DFT results

Si(110)/SiO$_{2}$ interface, Si dangling bond (backed by three Si, a centre of the Pb family) near the interface, 1.0 Å from interface 1 on the Si side / TASK (remark: one site in one model; the same calculation in HSE06 failed its lab check) / transition level above valence band of Si (0/-1) 0.64 eV
a Si vacancy near the interface of Si3N4 on Si(001), 9.3 Å into the Si from interface 2, at a site bonded to 4 Si / r2SCAN meta-GGA (remark: one site in one model; a nearby site is lower; a lower state of another sort isn't counted; the defect moves or rebonds away from this site; the same calculation in HSE06 missed its lab check) / transition level above valence band of Si (0/-1) 0.48 eV / transition level above valence band of Si (-1/-2) 0.70 eV
O vacancy with added H near the interface of La-doped HfO2/SiO2 on Si(001), 0.2 Å into the amorphous HfO2 from interface 2, the first interface of SiO2 with HfO2 / HSE06 hybrid DFT (remark: one site in one model; the passivant doesn't stay bonded at the defect; includes a wider rearrangement of the stack; its depth differs with its charge; this method missed its lab check) / transition level above valence band of Si (+3/+1) 0.61 eV
an O vacancy near the interface of HfO2 on Si(001), 2.7 Å into the amorphous HfO2 from interface 1, the upper (001) face of Si against HfO2, at a site bonded to 3 Hf / HSE06 hybrid DFT (remark: one site in one model; one charge is only metastable; this method missed its lab check) / transition level above valence band of Si (+1/0) 1.29 eV / transition level below conduction band of Si (+1/0) -0.16 eV / transition level above valence band of amorphous HfO2 (+1/0) 3.55 eV / transition level below conduction band of amorphous HfO2 (+1/0) 2.01 eV